Calculated properties

scalar-relativistic MP2 gives an isolated pair of neutral Ni and Sn atoms (lowest electronic state found, spin-unrestricted) (remark: unlike r2SCAN's) a net number of unpaired electrons at 1.4 Å of 0.00.
LAK on r2SCAN geometries predicts that selenium-doped R3m InGaZnO4 with a dopant concentration of 1.4×10²¹ cm⁻³ (2.78% of the oxygen sites) (crystal with Ga and Zn in separate layers, periodic array of neutral dopants, site beside 1 Ga and 3 Zn, at the undoped r2SCAN lattice, site symmetry m, no spin-orbit coupling) (remark: not checked against measurements; another form is close in energy, and other methods may prefer it) has a CB velocity ratio (doped/undoped, corrected for zone folding, at the EF expected for 1 e⁻ per dopant) of 1, a Bloch character of the unfolded conduction band at the filling level for one electron per dopant atom of 95 %, a Se contribution to the conduction band at the energy reached by filling it with one electron per dopant of 1.7 % and a host CB weight on the substitution site before doping (at EF for one electron per dopant) of 1.2 %.
HSE06 on r2SCAN geometries gives Ge (Fd-3m) with Ga on 1.56% of the Ge sites (6.8×10²⁰ cm⁻³) (periodic array of neutral dopants, at the undoped r2SCAN lattice, no spin-orbit coupling, conduction band edge taken at L) (remark: not checked against measurements) an rms hole–defect scattering matrix element of the dopant multiplied by supercell volume Ω, for q = 0.55 Å⁻¹ at 0.38 eV from the valence band maximum of 50 eV Å³.
rev-vdW-DF2 gives atomic C adlayer on Si-terminated tetragonal WSi2(112) (cell cross-section 1.24 nm^2) (remark: the surface itself rearranges; lies above a mixture of thinner and denser layers in rev-vdW-DF2) a surface work function at 4.8 adsorbates/nm² of 4.84 eV, a mean Bader charge per adsorbate at 4.8 per nm² of -2.12 e, a surface work function at 7.2 adsorbates/nm² of 5.12 eV and a mean Bader charge per adsorbate at 7.2 per nm² of -2.13 e.
transition-state theory on rev-vdW-DF2//r2SCAN+rVV10 gives the reaction HfCl4 → HfCl3* + Cl* at a full inhibitor layer of 2,2,6,6-tetramethyl-3,5-heptanedione (enol) (bound by Hthd → C11H19O2* + ½ H2; 1.9 per nm²), less one molecule per cell, on bare Ru(0001) surface (supercell area 1.57 nm², p_gas = 10 Pa) (remark: not checked against measurements; the product can fall back, so it assumes a further step that takes 1 s; with estimated vibrations) a log10 of the site-normalized net reaction rate in s⁻¹ at 150 °C, with competing channels neglected of -0.2, a log10 of the site-normalized net reaction rate in s⁻¹ at 250 °C, with competing channels neglected of -0.1 and a log10 of the site-normalized net reaction rate in s⁻¹ at 350 °C, with competing channels neglected of 0.0.
HSE gives Hf replacing Ge (Hf_{Ge}) in quartz-type GeO2 (ground-state structure at each charge state q) (remark: the supercell may bias an open shell's anisotropy; not checked against measurements) a thermodynamic transition level ε(+1/0) relative to the valence band maximum at a hydrostatic volumetric strain of -1.5% of 0.192 eV, a thermodynamic transition level ε(+1/0) relative to the valence band maximum at a hydrostatic volumetric strain of +1.5% of 0.157 eV, a CTL (+1/0) referenced to the valence band edge, -2% in-plane biaxial strain on (001) of 0.207 eV, a CTL (+1/0) referenced to the valence band edge, +2% in-plane biaxial strain on (001) of 0.125 eV, a Fermi level above EV at which the stable charge state changes between +1 and 0, for the lowest-energy defect orientation at -1% strain under uniaxial stress along [100] of 0.185 eV and a Fermi level above EV at which the stable charge state changes between +1 and 0, for the lowest-energy defect orientation at +1% strain under uniaxial stress along [100] of 0.167 eV.
LAK on r2SCAN geometries predicts that an O atom (bonded to 3 Ga and 1 Zn at 1.95 to 2.21 Å) in gallium zinc oxide (amorphous, 5 Ga per 1 Zn) (defect-free, melt-quenched sample 1) (remark: such values missed their lab check; a learned potential made the glass) has a C_Q(¹⁷O) of 3.16 MHz.
PBE0-D3(BJ)//ωB97X-D3(BJ) gives the MoH2⁺ (rearranged) + O + 2e⁻ channel in the electron ionization of gas-phase Mo(O)H2 (remark: not checked against measurements) a thermochemical reaction threshold ΔE(0 K) of 13.28 eV.